Crystal, Symmetry, Case, experimental value, Theory, Remark, Result
rhombohedral Cd₂Zn₅Te₇ (cadmium zinc telluride), No. 160, -, -, Stillinger-Weber (force field), -, elastic constant C44 17.11 GPa; Poisson's ratio (Hill average) 0.319; longitudinal speed of sound in a polycrystal 3.674 km/s; transverse speed of sound in a polycrystal 1.893 km/s; elastic Debye temperature 203.4 K
tetragonal intermetallic MnGaAl, No. 131, -, -, HSE06, doubtful, elastic constant C44 53.52 GPa; Poisson's ratio (Hill average) 0.219; longitudinal speed of sound in a polycrystal 4.971 km/s; transverse speed of sound in a polycrystal 2.981 km/s; elastic Debye temperature 375.6 K
tetragonal TiMoCu₂Ge₄ (titanium molybdenum copper germanide), No. 99, -, -, PET-OMat-S (machine-learned potential), -, elastic constant C44 69.63 GPa; Poisson's ratio (Hill average) 0.317; longitudinal speed of sound in a polycrystal 4.963 km/s; transverse speed of sound in a polycrystal 2.567 km/s; elastic Debye temperature 347.3 K
cubic intermetallic LaYGaIn, No. 216, -, -, PBEsol, -, "elastic constant C44 48.87 GPa; Drude plasma energy (mean over directions) 3.716 eV; resistivity times mean free path, ρλ (mean over directions) 21.96 10⁻¹⁶ Ω m²; Poisson's ratio (Hill average) 0.292; longitudinal speed of sound in a polycrystal 3.903 km/s; transverse speed of sound in a polycrystal 2.116 km/s"
Cu4ZnGe2, P4/mmm, -, -, PET-OMat-S (machine-learned potential), -, elastic constant C44 41.61 GPa; Poisson's ratio (Hill average) 0.369; longitudinal speed of sound in a polycrystal 4.224 km/s; transverse speed of sound in a polycrystal 1.923 km/s; elastic Debye temperature 265.3 K
rhombohedral intermetallic WCu₅, No. 155, -, -, MACE-MPA-0 (machine-learned potential), -, elastic constant C44 43.15 GPa; Poisson's ratio (Hill average) 0.367; longitudinal speed of sound in a polycrystal 4.823 km/s; transverse speed of sound in a polycrystal 2.209 km/s; elastic Debye temperature 318.1 K
tetragonal intermetallic CrNi₄, No. 87, -, -, PET-OMat-S (machine-learned potential), -, elastic constant C44 148.9 GPa; Poisson's ratio (Hill average) 0.284; longitudinal speed of sound in a polycrystal 6.256 km/s; transverse speed of sound in a polycrystal 3.435 km/s; elastic Debye temperature 515.8 K
rhombohedral Ga₃InP₃Sb, No. 160, -, -, MACE-MPA-0 (machine-learned potential), -, elastic constant C44 18.43 GPa; Poisson's ratio (Hill average) 0.335; Vickers hardness (empirical estimate) 3.250 GPa; longitudinal speed of sound in a polycrystal 4.323 km/s; transverse speed of sound in a polycrystal 2.156 km/s; elastic Debye temperature 249.2 K
hexagonal SnMo₄GeC₂, No. 187, -, -, PET-MAD-S 1.6 (machine-learned potential), -, elastic constant C44 97.44 GPa; Poisson's ratio (Hill average) 0.301; longitudinal speed of sound in a polycrystal 5.809 km/s; transverse speed of sound in a polycrystal 3.097 km/s; elastic Debye temperature 427.7 K
tetragonal intermetallic TiCoAg, No. 107, -, -, HSE12s, -, elastic constant C44 90.14 GPa; Poisson's ratio (Hill average) 0.277
trigonal SrWF₆ (strontium tungsten fluoride), No. 149, -, -, PET-OMat-S (machine-learned potential), -, elastic constant C44 26.85 GPa; Poisson's ratio (Hill average) 0.324; longitudinal speed of sound in a polycrystal 3.042 km/s; transverse speed of sound in a polycrystal 1.552 km/s; elastic Debye temperature 196.8 K
rhombohedral intermetallic Sr₂Cu₃Sn, No. 166, -, -, PET-OMat-S (machine-learned potential), -, elastic constant C44 16.77 GPa; Poisson's ratio (Hill average) 0.326; longitudinal speed of sound in a polycrystal 3.569 km/s; transverse speed of sound in a polycrystal 1.812 km/s; elastic Debye temperature 215.8 K
KNa2As, Fm-3m, -, -, PBEsol, -, elastic constant C44 17.37 GPa; Poisson's ratio (Hill average) 0.239; longitudinal speed of sound in a polycrystal 3.960 km/s; transverse speed of sound in a polycrystal 2.320 km/s; elastic Debye temperature 263.3 K
Na2CuPS4, I-4, -, -, HSEsol, -, elastic constant C44 21.04 GPa; Poisson's ratio (Hill average) 0.375; longitudinal speed of sound in a polycrystal 4.247 km/s; transverse speed of sound in a polycrystal 1.897 km/s; elastic Debye temperature 232.8 K
MnRhPtZn, F-43m, -, -, HSE06, -, elastic constant C44 106.4 GPa; largest spin moment on one atom 4.287 μB; Poisson's ratio (Hill average) 0.298; longitudinal speed of sound in a polycrystal 4.792 km/s; transverse speed of sound in a polycrystal 2.570 km/s; elastic Debye temperature 352.1 K
In5GaP6, P-4m2, -, -, PET-MAD-S 1.6 (machine-learned potential), -, elastic constant C44 44.58 GPa; Poisson's ratio (Hill average) 0.286; Vickers hardness (empirical estimate) 5.002 GPa; longitudinal speed of sound in a polycrystal 4.882 km/s; transverse speed of sound in a polycrystal 2.673 km/s; elastic Debye temperature 304.4 K
In4PAs2Sb, P-4m2, -, -, PET-OMAD-S (machine-learned potential), -, elastic constant C44 31.72 GPa; Poisson's ratio (Hill average) 0.306; Vickers hardness (empirical estimate) 3.494 GPa; longitudinal speed of sound in a polycrystal 3.899 km/s; transverse speed of sound in a polycrystal 2.059 km/s; elastic Debye temperature 223.1 K
cubic LiCu₃TiSe₄ (lithium copper titanium selenide), No. 215, -, -, HISS, -, elastic constant C44 19.14 GPa; Poisson's ratio (Hill average) 0.289; longitudinal speed of sound in a polycrystal 3.828 km/s; transverse speed of sound in a polycrystal 2.085 km/s; elastic Debye temperature 250.8 K
hexagonal nickel nitride, No. 187, -, -, PET-OMat-S (machine-learned potential), -, elastic constant C44 78.39 GPa; Poisson's ratio (Hill average) 0.315; longitudinal speed of sound in a polycrystal 6.387 km/s; transverse speed of sound in a polycrystal 3.319 km/s; elastic Debye temperature 518.4 K
tetragonal RbKLi₂Se₂ (rubidium potassium lithium selenide), No. 99, -, -, MACE-MPA-0 (machine-learned potential), -, elastic constant C44 11.73 GPa; Poisson's ratio (Hill average) 0.229; longitudinal speed of sound in a polycrystal 3.590 km/s; transverse speed of sound in a polycrystal 2.127 km/s; elastic Debye temperature 236.8 K
rhombohedral TlCdAsSe, No. 160, -, -, PET-OMat-S+D3(BJ) (machine-learned potential), -, elastic constant C44 13.67 GPa; Poisson's ratio (Hill average) 0.339; longitudinal speed of sound in a polycrystal 3.182 km/s; transverse speed of sound in a polycrystal 1.569 km/s; elastic Debye temperature 168.9 K
PbZn3Se4, P-43m, -, -, optB88-vdW, "doubtful: the pseudopotential, basis or grid may have caused an error", elastic constant C44 0.03 GPa
RbKNaSb, P63mc, -, -, PET-OMAD-S (machine-learned potential), -, elastic constant C44 7.30 GPa; Poisson's ratio (Hill average) 0.240; longitudinal speed of sound in a polycrystal 2.942 km/s; transverse speed of sound in a polycrystal 1.721 km/s; elastic Debye temperature 168.5 K
tetragonal GaIn₄NAs₄, No. 82, -, -, PBEsol, -, elastic constant C44 42.82 GPa; Poisson's ratio (Hill average) 0.299; Vickers hardness (empirical estimate) 4.809 GPa; longitudinal speed of sound in a polycrystal 4.359 km/s; transverse speed of sound in a polycrystal 2.335 km/s; elastic Debye temperature 269.3 K
tetragonal intermetallic Mg₂NiCu, No. 123, -, -, PET-OMat-S (machine-learned potential), -, elastic constant C44 63.26 GPa; Poisson's ratio (Hill average) 0.322
rhombohedral intermetallic CaLa₂Cu, No. 166, -, -, PET-OMat-S (machine-learned potential), -, elastic constant C44 11.60 GPa; Poisson's ratio (Hill average) 0.377; longitudinal speed of sound in a polycrystal 2.591 km/s; transverse speed of sound in a polycrystal 1.151 km/s; elastic Debye temperature 120.1 K
cubic intermetallic Y₂PtAg, No. 225, -, -, PBEsol, -, "elastic constant C44 36.24 GPa; Drude plasma energy (mean over directions) 5.158 eV; resistivity times mean free path, ρλ (mean over directions) 11.10 10⁻¹⁶ Ω m²; Poisson's ratio (Hill average) 0.349; longitudinal speed of sound in a polycrystal 3.940 km/s; transverse speed of sound in a polycrystal 1.899 km/s"
trigonal In₅AlAs₃Bi₃, No. 156, -, -, PBEsol, -, elastic constant C44 15.91 GPa; Poisson's ratio (Hill average) 0.329; longitudinal speed of sound in a polycrystal 3.275 km/s; transverse speed of sound in a polycrystal 1.652 km/s; elastic Debye temperature 173.9 K
trigonal BaLa₂Se₃ (barium lanthanum selenide), No. 164, -, -, PET-MAD-S 1.6 (machine-learned potential), -, elastic constant C44 44.59 GPa; Poisson's ratio (Hill average) 0.288; longitudinal speed of sound in a polycrystal 4.178 km/s; transverse speed of sound in a polycrystal 2.281 km/s; elastic Debye temperature 242.1 K
rhombohedral GeSi₇, No. 146, -, -, PET-OMAD-S (machine-learned potential), -, elastic constant C44 43.55 GPa; Poisson's ratio (Hill average) 0.284; Vickers hardness (empirical estimate) 6.175 GPa; longitudinal speed of sound in a polycrystal 6.658 km/s; transverse speed of sound in a polycrystal 3.655 km/s; elastic Debye temperature 460.7 K
cubic iron, No. 225, pressurized to 7.5 GPa, "Fe (Im-3m) at ambient pressure: Poisson's ratio 0.28 (welded), longitudinal speed of sound 5950 m/s (polycrystal, electrolytic), transverse speed of sound 3.2 km/s (isotropic average); Fe (α (bcc), Im-3m) at ambient pressure: Debye temperature 470 K (ferromagnetic)", PBEsol, doubtful, elastic constant C44 297.4 GPa; Poisson's ratio (Hill average) 0.254; longitudinal speed of sound in a polycrystal 8.113 km/s; transverse speed of sound in a polycrystal 4.660 km/s; elastic Debye temperature 723.8 K
hexagonal La₂CuZnSi₂ (lanthanum copper zinc silicide), No. 187, -, -, PET-OMAD-S (machine-learned potential), -, elastic constant C44 44.69 GPa; Poisson's ratio (Hill average) 0.259; longitudinal speed of sound in a polycrystal 4.820 km/s; transverse speed of sound in a polycrystal 2.749 km/s; elastic Debye temperature 329.0 K